DFT results

* AlN(0001), with three F for every four top Al atoms, surface Al atom (bonded to 3 N and F; 1.8 Å below the adsorbate-free surface's top heavy atom) beside reacted SiH2Cl2 (split into ClH2Si (on Al and F) and Cl (on Al)), coverage 1.00 per nm²: PBEsol ΔSCF on r²SCAN+rVV10 geometries (remark: its lab check passed, but had no case like this; the slab has an unscreened polarization field; the slab's own field lowers the top's lines by roughly 0.55 eV against the substrate's; its calibration, in a metal, may not carry over; other products may be lower) Al 2p3/2 binding energy (referenced to the vacuum level of the adsorbate-free surface, calibrated to one measured line) 80.69 eV